Simulation summary

When interstitial H in CdZn3Se4 in P-4m2 (in the growth that favours it most) is calculated with r2SCAN+rVV10 with HSE06 band edges, the formation energy with the Fermi level at midgap is 1.93 eV.
When F on Se's site in BiSiSe3 in R-3 (in the growth that favours it most) is calculated with r2SCAN+rVV10 with HSE06 band edges (remark: further charges may be stable), the formation energy with the Fermi level at midgap is 1.00 eV.
We ran r2SCAN with HSE06 band edges on P replacing C in B4C in Cm, no. 8 (2a site at x = 0.2, y = 0, z = 0.99, growth conditions giving the lowest defect formation energy) and found that its formation energy with the Fermi level at midgap is 2.53 eV.
When a La-on-Sr antisite in strontium lanthanum gallium oxide (Sr2LaGaO5) in Fmmm, no. 69 (8g position, fractional coordinates 0.17, 0, 0, growth environment where the defect forms most readily) is calculated with r2SCAN with HSE06 band edges (remark: further charges may be stable), the formation energy with the Fermi level at midgap is -0.20 eV.
We ran r2SCAN with HSE06 band edges on As replacing Si in MgHgSi2P4 in I-4, no. 82 (2d (0, 0.5, 0.75), growth limit minimizing the defect's ΔHf) and found that its formation energy with the Fermi level at midgap is 1.28 eV.
When Cl replacing O in SnHPO4 in P21/c, no. 14 (Wyckoff 4e, x = 0.49, y = 0.08, z = 0.77, equilibrated with the competing phases the compound would decompose into) is calculated with r2SCAN+rVV10 with HSE06 band edges, the formation energy with the Fermi level at midgap is 1.70 eV.
When P replacing Si in NaLi3SiO4 in I41/a, no. 88 (Δμ at the growth limit of lowest defect ΔHf) is calculated with r2SCAN with HSE06 band edges (remark: further charges may be stable), the formation energy with the Fermi level at midgap is -0.49 eV.
We ran r2SCAN with HSE06 band edges on N on O's site in calcite-type ScBO3 in R-3c (in the growth that favours it most) (remark: further charges may be stable) and found that its formation energy with the Fermi level at midgap is 2.44 eV.
We ran r2SCAN+rVV10 with HSE06 band edges on Pb replacing Bi in bismuth scandium telluride (BiScTe3) in R3m, no. 160 (Δμ at the growth limit of lowest defect ΔHf) and found that its formation energy with the Fermi level at midgap is -0.43 eV.
When a Sn monovacancy in Cd2Sn2AsP3 in C2, no. 5 (Δμ at the growth limit of lowest defect ΔHf) is calculated with r2SCAN+rVV10 with HSE06 band edges, the formation energy with the Fermi level at midgap is 1.63 eV.
When Si replacing Al in Ti-Fe-Ir-Al compound TiFeIrAl in F-43m, no. 216 (Δμ at the growth limit of lowest defect ΔHf) is calculated with r2SCAN with HSE06 band edges, the formation energy with the Fermi level at midgap is 0.54 eV.
When O on Te's site in NiAs-type MgTe in P63/mmc (in the growth that favours it most) is calculated with r2SCAN+rVV10 with HSE06 band edges, the formation energy with the Fermi level at midgap is 2.17 eV.
We ran r2SCAN with HSE06 band edges on Be vacancy in ZnBeSi2N4 in I-4 (in the growth that favours it most) (remark: further charges may be stable) and found that its formation energy with the Fermi level at midgap is 3.70 eV.
We ran r2SCAN with HSE06 band edges on interstitial Bi in LuBiO3 in Pnma (in the growth that favours it most) (remark: further charges may be stable) and found that its formation energy with the Fermi level at midgap is 6.21 eV.
When Si replacing Ga in strontium lanthanum gallium oxide (SrLaGa3O7) in Cmm2, no. 35 (4d (0.14, 0, 0.48), growth limit minimizing the defect's ΔHf) is calculated with r2SCAN with HSE06 band edges (remark: further charges may be stable), the formation energy with the Fermi level at midgap is -0.95 eV.
When an As-on-P antisite in Rb2Zn2AsP in P-6m2, no. 187 (Δμ at the growth limit of lowest defect ΔHf) is calculated with r2SCAN+rVV10 with HSE06 band edges, the formation energy with the Fermi level at midgap is 0.01 eV.
When a Se self-interstitial in 1T-HfSe2 in P-3m1, no. 164 (Δμ at the growth limit of lowest defect ΔHf) is calculated with r2SCAN+rVV10 with HSE06 band edges, the formation energy with the Fermi level at midgap is 1.84 eV.
We ran r2SCAN+rVV10 with HSE06 band edges on Mg on In's site in Bi4In2S9 in P-3c1 (in the growth that favours it most) and found that its formation energy with the Fermi level at midgap is -0.04 eV.
When Tm replacing In in orthorhombic InVO4 (Δμ at the growth limit of lowest defect ΔHf) is calculated with r2SCAN with HSE06 band edges, the formation energy with the Fermi level at midgap is 0.62 eV.
We ran r2SCAN with HSE06 band edges on Mg on Al's site in Zn2AlO2N in Cmc21 (in equilibrium with the phases into which the crystal would decompose) (remark: further charges may be stable) and found that its formation energy with the Fermi level at midgap is 2.26 eV.
We ran r2SCAN with HSE06 band edges on F replacing O in As2O5 in P212121, no. 19 (4a site (0.1, 0.32, 0.54), in equilibrium with the host's decomposition products) (remark: further charges may be stable) and found that its formation energy with the Fermi level at midgap is -0.18 eV.
When Al on Mg's site in high-temperature clinoenstatite (MgSiO3) in C2/c (site 4e at 0 0.1 0.25, in the growth that favours it most) is calculated with r2SCAN with HSE06 band edges, the formation energy with the Fermi level at midgap is -0.36 eV.
When interstitial H in Ca3HfZr2N6 in C2/m (in the growth that favours it most) is calculated with r2SCAN with HSE06 band edges, the formation energy with the Fermi level at midgap is 0.72 eV.
When Zn on Al's site in AgZn2AlSe4 in I-42m (in the growth that favours it most) is calculated with r2SCAN with HSE06 band edges, the formation energy with the Fermi level at midgap is 0.19 eV.